First-principles data

Al2SiO5 in the amorphous state, reaction Al-O + H2O → Al-OH + H-O of one molecule with one Al-O bond, a single typical 1.81 Å bond between the attacked Al (bound to 4 O) and the leaving O (bound to 3 Al, angles to the bond 110° and 115°) by r2SCAN on r2SCAN+rVV10 geometries (remark: barely checked against measurements; a learned potential made the glass; other bonds change too; probably about 0.2 eV too low, to judge by coupled cluster on molecules; the search is unsure in glasses with a metal; includes the molecule's move from another atom, where it may react more easily; the attacked bond doesn't fully break) → activation energy relative to the molecule's lowest-energy state next to the bond 2.15 eV
N(ads) layer on the Mo/Si-terminated (110) facet of tetragonal MoSi2, simulation cell of 1.25 nm² in the surface plane by r2SCAN+rVV10//rev-vdW-DF2 (remark: not checked against measurements; the surface itself rearranges; lies above a mixture of thinner and denser layers in rev-vdW-DF2; may be far too high, as forms that rebuild the surface were set aside) → mean reaction energy per adsorbate for forming the adlayer from N2(g), at 12.8 nm⁻² -0.50 eV
gas-phase dissociative ionization e⁻ + GaBr3(py) → GaBr3 + pyridine⁺ + 2 e⁻, py: pyridine by PBE0-D3(BJ)//ωB97X-D3(BJ) (remark: not checked against measurements) → thermochemical threshold at 0 K 10.35 eV
SnAuY (space group P6_3mc), DFT-r2SCAN optimised crystal structure by DFT-HSE06 → Sharvin conductance per unit area through the (0001) plane 0.0441 ×10¹⁵ S/m², Sharvin conductance per unit area through the (10-10) plane 0.0692 ×10¹⁵ S/m², Sharvin conductance per unit area through the (11-20) plane 0.0712 ×10¹⁵ S/m², Sharvin conductance per unit area through the (10-11) plane 0.0655 ×10¹⁵ S/m²
decomposition of adsorbed CCCCC to adsorbed CCCC and adsorbed atomic carbon over the Si-terminated (011) surface of MnP-structured RhSi (lattice constants b < a < c) by rev-vdW-DF2 (remark: this method missed its lab check) → activation barrier relative to the adsorbed reactant 1.96 eV
clean Si0.5Ge0.5(100)-p(2×2) with buckled dimers, reaction Si2H6 → SiH3* + SiH3*, lateral cell area: 1.22 nm² by r2SCAN+rVV10 (remark: one random arrangement of the alloy) → newly formed Si-Ge bond length in the product 2.37 Å, length of the new Si-Si bond in the product 2.34 Å
Si dangling bond (backed by two N and one O) with added Br near the interface of SiO2 on Si3N4, at a depth of 0.7 Å in amorphous Si3N4 from interface 2 by DFT-r2SCAN (remark: one site in one model; shallow levels aren't counted; a lower structure may be missing) → charge state stable throughout the band gap of amorphous Si3N4 0.00 e
clean (111) facet of Ir, H2 adsorbed, 10 Pa gas pressure, 1.02 nm² cell by transition-state theory on rev-vdW-DF2//r2SCAN+rVV10 (remark: this method missed its lab check on desorption) → log₁₀ of the equilibrium fractional surface coverage of the undissociated molecule at 250 °C, reactions excluded -6.3
bare Cu(111), reaction MoCl5 → MoCl4* + Cl* at a full inhibitor layer of 3-hexyne (bound by hexyne → C6H9* + ½ H2; 2.7 per nm²), 1.48 nm² cell, gas at 10 Pa by transition-state theory on r2SCAN+rVV10 (remark: not checked against measurements; from a constrained structure, not a true saddle; the inhibitors move aside, over an unknown barrier; with estimated vibrations) → log10 of the rate constant of the reverse reaction in s⁻¹ at 400 °C 12.1, log₁₀ of the forward reaction rate per surface site (s⁻¹) at 400 °C, back reaction ignored 4.1
the gas-phase ion-pair formation e⁻ + ClOF → ClF⁺ + O⁻ + e⁻ by ωB97M-V//ωB97X-D3(BJ) (remark: not checked against measurements) → thermochemical threshold at 0 K 12.71 eV
amorphous In-Ga mixed oxide with a molar In-to-Ga ratio of 1:1, In atom (neighbours O at 2.05, 2.09, 2.12 and 2.17 Å; nearest metal Ga at 3.00 Å; 2.14 Å from the defect) with the most spin in its sphere at an O vacancy (charge +1; the missing O was bonded to 3 In and 1 Ga; nearest metals Ga at 2.1 Å, In at 2.1 Å, In at 2.3 Å, In at 2.5 Å and Ga at 3.3 Å) by HSE06 on r2SCAN geometries (remark: a learned potential made the glass; this form is never the stable one in HSE06) → N_s↑ − N_s↓ in the atom's PAW sphere 0.084 electrons, p contribution to the atom's net spin in its projector augmented-wave (PAW) sphere 0.068 electrons, on-site d spin population (PAW sphere) 0.009 electrons
monoclinic zirconia, N atom occupying an O lattice site adjacent to a Ga atom occupying a Zr lattice site (N_O–Ga_Zr), charge +2, at a 3-fold site of O, C1 symmetry, atom: the defect's N, with 2 O, 1 Ga and 1 Zr as neighbours by DFT-r2SCAN → Einstein frequency along the stiffest axis (all other atoms fixed) 817 cm-1, Einstein-oscillator wavenumber ν̃_E for one atom vibrating along its second-stiffest axis in an otherwise rigid lattice 638 cm-1, single-atom vibrational frequency in the softest direction with all other atoms frozen 553 cm-1
dizirconium silicide (space group I4/mcm), vacancy on the Si sublattice (V_Si) by RPBE + defect scattering theory (remark: not checked against measurements) → Δρ_0,avg/c in the dilute limit 13.5 μΩ cm per at.%
sapphire (alumina), Rh in an interstitial position (Rh_i), total spin moment of 1 μB in the 0 charge state and 0 μB in the -1 charge state by DFT-HSE06 → acceptor level (-1/0) above E_v 5.85 eV, acceptor level (-1/0) below E_c 2.26 eV
amorphous In-Ga mixed oxide with a molar In-to-Ga ratio of 1:5, O atom (bonded to 3 Ga; 2.67 Å from the defect) at an O vacancy holding one H (charge -1; as H on metal; the missing O was bonded to 3 Ga; nearest metals Ga at 2.1 Å, Ga at 2.2 Å, Ga at 2.3 Å, Ga at 3.1 Å and Ga at 3.7 Å) by DFT-r2SCAN (remark: such values missed their lab check; a learned potential made the glass; metals trap two of the electrons, and in HSE06 such forms are almost never as stable as charge +1; includes a lasting rearrangement of the glass) → ¹⁷O QCC (C_Q) 4.89 MHz, EFG asymmetry parameter η 0.46
zinc blende GaN with Zr on 6.25% of the cation sites and compensating vacancies on 2.08% of the cation sites, stress-free, one quasi-random Ga44Zr3N48 cell by DFT-PBEsol (remark: not checked against measurements) → unit-cell parameter a 4.529 Å